Calculated properties

Formula  Case  Functional  Remark  A_iso(14N) of the atom with the highest spin population, q = -1 [MHz]
a Ga vacancy near the interface of SiO2 on the polar faces of Al0.25Ga0.75N  1.2 Å into the Al0.25Ga0.75N from interface 2, the N face, (000-1), of Al0.25Ga0.75N against SiO2, at a site bonded to 4 N  HSE06  one site in one model; the defect moves or rebonds away from this site; this method missed its lab check  14.8